Computed values

DFT-PBEsol gives Sr2Pt in R-3m a phonon-limited resistivity along the most conductive direction at room temperature of 20.84 μΩ-cm, a resistivity anisotropy ρ_max/ρ_min of 1.10, an electron-phonon resistivity at 77 K in the Ziman approximation of 4.97 μΩ-cm, a temperature coefficient of resistivity (TCR) due to electron-phonon scattering at room temperature of 0.34 % per K, a Drude relaxation time at room temperature of 33.1 fs and a PBEsol plasma energy of 2.62 eV.